DFT results

AuSbTe [C2/c] by HSE06 -> computed band gap 0.42 eV
Hf8O15 [P1] by HSE06 -> computed band gap 2.39 eV